Computed values

In experiments on bulk Lu2O3 (Ia-3), the band gap is 5.5 eV. We ran vdW-DF-C09 on the (0001) surface of A-type Lu2O3 in P-3m1 (11.4 Å film) and found that its theoretical band gap is 3.6 eV.